When an O atom (bonded to 1 In, 1 Ga and 2 Zn; 2.85 Å from the defect) at interstitial H (charge +1; as a hydroxyl; nearest metals Zn at 2.4 Å, In at 2.5 Å, Ga at 2.5 Å, Ga at 2.5 Å and Zn at 2.6 Å) in amorphous In-Ga-Zn-O (In:Ga:Zn = 2:1:2) is calculated with HSE06 on r2SCAN geometries (remark: such values missed their lab check; a learned potential made the glass; the sign means little, as η is near 1), the ¹⁷O NMR quadrupolar coupling parameter C_Q is -2.78 MHz.

We ran LAK on r2SCAN geometries on an O atom (bonded to 2 In and 2 Ga at 1.90 to 2.30 Å) in amorphous InGaZnO4 (cooled at 270 K/ps) (defect-free, quenched sample 5) (remark: such values missed their lab check; a learned potential made the glass) and found that its ¹⁷O NMR quadrupolar coupling parameter C_Q is -1.13 MHz.

When an O atom (bonded to 1 In, 1 Ga and 2 Zn; 3.51 Å from the defect) at interstitial H (charge +1; as a hydroxyl; nearest metals Zn at 2.3 Å, Zn at 2.4 Å, In at 2.6 Å, In at 2.6 Å and In at 2.8 Å) in amorphous In-Ga-Zn-O (In:Ga:Zn = 3:1:2) is calculated with HSE06 on r2SCAN geometries (remark: such values missed their lab check; a learned potential made the glass), the ¹⁷O NMR quadrupolar coupling parameter C_Q is -2.52 MHz.

We ran LAK on r2SCAN geometries on an O atom (bonded to 3 Ga; 3.16 Å from the defect) at interstitial H (charge -1; as H on metal; nearest metals Ga at 1.7 Å, Ga at 2.0 Å, Ga at 2.5 Å, Zn at 2.9 Å and Ga at 3.1 Å) in amorphous Ga-Zn mixed oxide with a molar Ga-to-Zn ratio of 5:1 (remark: such values missed their lab check; a learned potential made the glass; usually not the lowest form at this charge) and found that its ¹⁷O NMR quadrupolar coupling parameter C_Q is 4.39 MHz.

When an O atom (bonded to 4 In; 3.77 Å from the defect) at interstitial H (charge +1; as a hydroxyl; nearest metals In at 2.9 Å, In at 2.9 Å, In at 2.9 Å, In at 3.1 Å and In at 3.1 Å) in In₂O₃ with an amorphous structure is calculated with HSE06 on r2SCAN geometries (remark: such values missed their lab check; a learned potential made the glass), the ¹⁷O NMR quadrupolar coupling parameter C_Q is 1.17 MHz.

When an O atom (bonded to 2 In and 2 Zn; 3.49 Å from the defect) at interstitial H (charge +1; as a hydroxyl; nearest metals Zn at 2.5 Å, In at 2.6 Å, Ga at 2.6 Å, In at 3.3 Å and Ga at 3.4 Å) in amorphous In-Ga-Zn-O (In:Ga:Zn = 4:2:3) is calculated with HSE06 on r2SCAN geometries (remark: such values missed their lab check; a learned potential made the glass; includes a lasting rearrangement of the glass), the ¹⁷O NMR quadrupolar coupling parameter C_Q is 1.45 MHz.

We ran LAK on r2SCAN geometries on an O atom (bonded to 1 In, 1 Ga and 2 Zn; 3.54 Å from the defect) at an O vacancy holding one H (charge +1; as H on metal; the missing O was bonded to 2 In and 2 Zn; nearest metals Zn at 2.0 Å, In at 2.2 Å, Zn at 2.2 Å, In at 2.3 Å and Ga at 3.7 Å) in amorphous In-Ga-Zn-O (In:Ga:Zn = 5:1:6) (remark: such values missed their lab check; a learned potential made the glass) and found that its ¹⁷O NMR quadrupolar coupling parameter C_Q is 2.80 MHz.

We ran LAK on r2SCAN geometries on an O atom (bonded to 3 In and 1 Zn; 2.84 Å from the defect) at an O vacancy holding two H (charge 0; as two H on metals; the missing O was bonded to 3 In and 1 Ga; nearest metals Ga at 1.8 Å, In at 2.3 Å, In at 2.7 Å, In at 2.7 Å and In at 3.4 Å) in amorphous In-Ga-Zn-O (In:Ga:Zn = 3:1:1) (remark: such values missed their lab check; a learned potential made the glass; the sign means little, as η is near 1) and found that its ¹⁷O NMR quadrupolar coupling parameter C_Q is 1.81 MHz.

When an O atom (bonded to 1 Ga and 2 Zn; 3.26 Å from the defect) at an O vacancy holding two H (charge +2; as one H on metal and a hydroxyl; the missing O was bonded to 1 In and 3 Zn; nearest metals Zn at 1.9 Å, Zn at 2.0 Å, Zn at 2.4 Å, In at 2.6 Å and Ga at 3.1 Å) in amorphous In-Ga-Zn-O (In:Ga:Zn = 1:1:4) is calculated with HSE06 on r2SCAN geometries (remark: such values missed their lab check; a learned potential made the glass), the ¹⁷O NMR quadrupolar coupling parameter C_Q is 4.94 MHz.

We ran LAK on r2SCAN geometries on an O atom (bonded to 1 In, 1 Ga and 2 Zn; 3.93 Å from the defect) at interstitial H (charge -1; as H on metal; nearest metals Ga at 1.7 Å, Zn at 1.7 Å, Ga at 2.5 Å, Zn at 2.7 Å and Ga at 3.0 Å) in amorphous In-Ga-Zn-O (In:Ga:Zn = 1:2:1) (remark: such values missed their lab check; a learned potential made the glass; usually not the lowest form at this charge; includes a lasting rearrangement of the glass) and found that its ¹⁷O NMR quadrupolar coupling parameter C_Q is 2.90 MHz.

When an O atom (bonded to 2 In and 1 Ga; to 2 In and 2 Ga without the defect; 2.48 Å from the defect) at an O vacancy holding one H (charge -1; as H on metal; the missing O was bonded to 2 In and 1 Ga; nearest metals In at 2.0 Å, In at 2.0 Å, In at 3.4 Å, In at 3.4 Å and In at 3.5 Å) in amorphous In-Ga mixed oxide with a molar In-to-Ga ratio of 3:1 is calculated with r²SCAN (remark: such values missed their lab check; a learned potential made the glass; metals trap two of the electrons, and in HSE06 such forms are almost never as stable as charge +1), the ¹⁷O NMR quadrupolar coupling parameter C_Q is 4.36 MHz and the electric-field-gradient (EFG) asymmetry η is 0.38.

We ran HSE06 on r2SCAN geometries on an O atom (bonded to 3 Zn; 3.39 Å from the defect) at an O vacancy holding two H (charge 0; as two H on metals; the missing O was bonded to 4 Zn; nearest metals Zn at 1.7 Å, Zn at 1.8 Å, Zn at 2.8 Å, Zn at 2.9 Å and Zn at 3.7 Å) in amorphous Ga-Zn oxide (Ga:Zn = 1:5) (remark: such values missed their lab check; a learned potential made the glass) and found that its ¹⁷O NMR quadrupolar coupling parameter C_Q is 2.70 MHz.

We ran HSE06 on r2SCAN geometries on an O atom (bonded to 1 In and 2 Ga; 2.72 Å from the defect) at an O vacancy holding one H (charge -1; as H on metal; the missing O was bonded to 3 In and 1 Zn; nearest metals Ga at 1.6 Å, In at 1.7 Å, In at 2.4 Å, Zn at 3.0 Å and In at 3.6 Å) in amorphous In-Ga-Zn-O (In:Ga:Zn = 2:1:1) (remark: such values missed their lab check; a learned potential made the glass; metals trap two of the electrons, and in HSE06 such forms are almost never as stable as charge +1) and found that its ¹⁷O NMR quadrupolar coupling parameter C_Q is 4.95 MHz.

When an O atom (bonded to 3 In at 2.08 to 2.17 Å) in amorphous In-Ga-Zn-O (In:Ga:Zn = 4:1:1) (quenched structure 2, no defects) is calculated with HSE06 on r2SCAN geometries (remark: such values missed their lab check; a learned potential made the glass), the ¹⁷O NMR quadrupolar coupling parameter C_Q is 3.50 MHz.

We ran r²SCAN on an O atom (bonded to 2 In, 1 Ga and 1 Zn; to 2 In and 1 Ga without the defect; 2.87 Å from the defect) at an O vacancy holding two H (charge 0; as two H on metals; the missing O was bonded to 3 In and 1 Ga; nearest metals Ga at 1.9 Å, In at 2.3 Å, In at 2.3 Å, In at 2.4 Å and In at 3.5 Å) in amorphous In-Ga-Zn oxide (In:Ga:Zn = 5:1:3) (remark: such values missed their lab check; a learned potential made the glass) and found that its ¹⁷O NMR quadrupolar coupling parameter C_Q is 3.22 MHz and its electric-field-gradient (EFG) asymmetry η is 0.67.

We ran r2SCAN with semicore states on an O atom (bonded to 1 In, 1 Ga and 1 Zn at 1.82 to 2.05 Å) in amorphous In-Ga-Zn-O (In:Ga:Zn = 2:2:1) (quenched structure 7, no defects) (remark: such values missed their lab check; a learned potential made the glass) and found that its ¹⁷O NMR quadrupolar coupling parameter C_Q is 4.72 MHz.

We ran r²SCAN on an O atom (bonded to 1 In and 2 Ga; 3.13 Å from the defect) at interstitial H (charge -1; as a hydroxyl; nearest metals Ga at 2.6 Å, In at 2.6 Å, In at 2.6 Å, In at 2.7 Å and In at 3.2 Å) in amorphous In-Ga oxide (In:Ga = 1:1) (remark: such values missed their lab check; a learned potential made the glass; it may ionize in a larger cell; metals trap two of the electrons, and in HSE06 such forms are almost never as stable as charge +1; the sign means little, as η is near 1) and found that its ¹⁷O NMR quadrupolar coupling parameter C_Q is 4.03 MHz and its electric-field-gradient (EFG) asymmetry η is 0.90.

When an O atom (bonded to 3 Ga; 1.67 Å from the defect) at an O vacancy (charge +2; the missing O was bonded to 3 Ga; nearest metals Ga at 1.7 Å, Ga at 2.0 Å, Ga at 2.0 Å, Ga at 3.0 Å and Ga at 3.5 Å) in amorphous Ga2O3 is calculated with LAK on r2SCAN geometries (remark: such values missed their lab check; a learned potential made the glass; includes a lasting rearrangement of the glass), the ¹⁷O NMR quadrupolar coupling parameter C_Q is 5.17 MHz.